Computed values

Cu5Au in P-62m, #189
functional: EAM (force field)
average volume per atom: 12.8 Å³/atom

AgSc3CdMg in I4/mmm, #139, ε_biax = +1% in the (110) plane
functional: DFT-PBEsol
average volume per atom: 21.0 Å³/atom

CuAg7 in I4/mmm, #139
functional: DFT (r2SCAN)
average volume per atom: 16.6 Å³/atom

TaY2N3O in Immm, #71, at 5 GPa
functional: DFT (r2SCAN)
average volume per atom: 13.2 Å³/atom